transition-state theory on rev-vdW-DF2//r2SCAN+rVV10 gives HfCl4 adsorbed on a full inhibitor layer of bis(dimethylamino)dimethylsilane (bound by SiMe2(NMe2)2 → SiC6H17N2* + ½ H2; 2.0 per nm²), less one molecule per cell, on bare molybdenum(110) (1.54 nm² periodic slab, gas held at 10 Pa) (remark: not checked against measurements; with estimated vibrations) a log10 of the equilibrium fractional coverage by the intact molecule, ignoring reactions (250 °C) of 0.0.
transition-state theory on ωB97M-V//r2SCAN+rVV10 gives tetrakis(dimethylamido)hafnium adsorbed on bare amorphous HfO2 surface (1.19 nm² periodic slab, gas held at 10 Pa) (remark: not checked against measurements; one patch of a glass that a learned potential made; the adsorbed molecule has a nearly broken bond) a log10 of the equilibrium fractional coverage by the intact molecule, ignoring reactions (250 °C) of 0.0.
transition-state theory on rev-vdW-DF2//r2SCAN+rVV10 predicts that MoCl5 adsorbed on a full inhibitor layer of 3-hexyne (bound by hexyne → C6H9* + ½ H2; 3.2 per nm²), less one molecule per cell, on bare ruthenium(0001) (1.57 nm² periodic slab, gas held at 10 Pa) (remark: not checked against measurements; its electronic state is in doubt; with estimated vibrations) has a log10 of the equilibrium fractional coverage by the intact molecule, ignoring reactions (400 °C) of 0.0.
transition-state theory on rev-vdW-DF2//r2SCAN+rVV10 gives bis(ethylcyclopentadienyl)ruthenium adsorbed on a full inhibitor layer of butanal (bound by butanal → C4H7O* + ½ H2; 6.1 per nm²) on bare cobalt(0001) (1.47 nm² periodic slab, gas held at 10 Pa) (remark: not checked against measurements; with estimated vibrations) a log10 of the equilibrium fractional coverage by the intact molecule, ignoring reactions (250 °C) of -10.8.
transition-state theory on HSE06-D3(BJ)//r2SCAN+rVV10 gives MoOF4 adsorbed on a full inhibitor layer of acetic acid (bound by AcOH + OH* → C2H3O2* + H2O; 3.4 per nm²) on amorphous SiO2 film surface with an areal OH density of 4.1/nm² (1.45 nm² periodic slab, gas held at 10 Pa) (remark: not checked against measurements; one patch of a glass that a learned potential made; the slab has a lower form; with estimated vibrations) a log10 of the equilibrium fractional coverage by the intact molecule, ignoring reactions (400 °C) of -6.3.
transition-state theory on r2SCAN+rVV10 gives butanethiol adsorbed on bare C54-phase TiSi2(001) (1.57 nm² periodic slab, gas held at 10 Pa) (remark: not checked against measurements; the slab has a lower form) a log10 of the equilibrium fractional coverage by the intact molecule, ignoring reactions (250 °C) of -0.7.
transition-state theory on r2SCAN+rVV10 predicts that tricarbonyl(1,3-cyclohexadiene)ruthenium adsorbed on a full inhibitor layer of butanal (bound by butanal → C4H7O* + ½ H2; 5.6 per nm²), less one molecule per cell, on bare TiN(100) (1.78 nm² cell, gas at 10 Pa) (remark: not checked against measurements; its electronic state is in doubt; with estimated vibrations) has a log10 of the equilibrium fractional coverage by the intact molecule, ignoring reactions (250 °C) of -8.9.
transition-state theory on ωB97M-V//r2SCAN+rVV10 gives tetrakis(dimethylamido)hafnium adsorbed on a full inhibitor layer of acetic acid (bound by AcOH + OH* → C2H3O2* + H2O; 5.4 per nm²), less one molecule per cell, on amorphous Al2O3 with 7.2 OH per nm² (1.11 nm² cell, gas at 10 Pa) (remark: not checked against measurements; one patch of a glass that a learned potential made; the reference layer relaxed to a lower form; the slab has a lower form; with estimated vibrations) a log10 of the equilibrium fractional coverage by the intact molecule, ignoring reactions (250 °C) of -9.1.
transition-state theory on optB88-vdW//r2SCAN+rVV10 predicts that HfCl4 adsorbed on a full inhibitor layer of trimethylamine (bound by NMe3 → C3H8N* + ½ H2; 3.4 per nm²), less one molecule per cell, on bare tungsten(110) (1.48 nm² periodic slab, gas held at 10 Pa) (remark: not checked against measurements; with estimated vibrations) has a log10 of the equilibrium fractional coverage by the intact molecule, ignoring reactions (250 °C) of -7.1.
transition-state theory on HSE06-D3(BJ)//r2SCAN+rVV10 predicts that bis(ethylcyclopentadienyl)ruthenium adsorbed on a full inhibitor layer of bis(dimethylamino)dimethylsilane (bound by SiMe2(NMe2)2 + H* → SiC4H12N* + C2H7N; 2.0 per nm²), less one molecule per cell, on β-phase Si3N4(0001) covered by 6.0 OH and 6.0 NH per nm² (1.50 nm² periodic slab, gas held at 10 Pa) (remark: not checked against measurements; the slab has a lower form; with estimated vibrations) has a log10 of the equilibrium fractional coverage by the intact molecule, ignoring reactions (250 °C) of -3.5.
transition-state theory on optB88-vdW//r2SCAN+rVV10 predicts that bis(ethylcyclopentadienyl)ruthenium adsorbed on amorphous TiO2 with 4.1 OH per nm² (1.46 nm² cell, gas at 10 Pa) (remark: not checked against measurements; one patch of a glass that a learned potential made) has a log10 of the equilibrium fractional coverage by the intact molecule, ignoring reactions (250 °C) of -0.7.
transition-state theory on optB88-vdW//r2SCAN+rVV10 gives methoxo(methyl)bis(methylcyclopentadienyl)hafnium adsorbed on Cu2O(100) with 5.6 bridging OH per nm² (a model of copper's native oxide) (1.43 nm² cell, gas at 10 Pa) (remark: not checked against measurements) a log10 of the equilibrium fractional coverage by the intact molecule, ignoring reactions (250 °C) of -4.6.
transition-state theory on HSE06-D3(BJ)//r2SCAN+rVV10 predicts that (dimethylamino)trimethylsilane adsorbed on (3 OH + 1 H2O) per 4 top Ga atoms on GaN(0001) (1.05 nm² periodic slab, gas held at 10 Pa) (remark: not checked against measurements; the polar slab has an unscreened field; the slab has a lower form) has a log10 of the equilibrium fractional coverage by the intact molecule, ignoring reactions (250 °C) of -8.1.
transition-state theory on HSE06-D3(BJ)//r2SCAN+rVV10 predicts that MoO2Cl2 adsorbed on a full inhibitor layer of butanethiol (bound by BuSH + OH* → C4H9S* + H2O; 4.1 per nm²) on amorphous WO3 with an OH density of 4.1 nm⁻², as a model of native W oxide (1.46 nm² periodic slab, gas held at 10 Pa) (remark: not checked against measurements; one patch of a glass that a learned potential made; with estimated vibrations) has a log10 of the equilibrium fractional coverage by the intact molecule, ignoring reactions (400 °C) of -7.3.
transition-state theory on optB88-vdW//r2SCAN+rVV10 gives bis(cyclopentadienyl)ruthenium adsorbed on wz-CoO(0001) with 5.7 bridging OH nm⁻², as a model of the native oxide on cobalt (1.40 nm² periodic slab, gas held at 10 Pa) (remark: not checked against measurements; this method nearly closes the oxide's gap) a log10 of the equilibrium fractional coverage by the intact molecule, ignoring reactions (250 °C) of -5.7.
transition-state theory on r2SCAN+rVV10 predicts that HfCl4 adsorbed on bare copper(110) (1.08 nm² periodic slab, gas held at 10 Pa) has a log10 of the equilibrium fractional coverage by the intact molecule, ignoring reactions (250 °C) of 0.0.